1. gas-phase reaction PMe2(SH) → PMe2 + SH: ωB97M(2)//PBE0-D3(BJ) (remark: not checked against measurements) bond dissociation enthalpy at 298 K 296.2 kJ/mol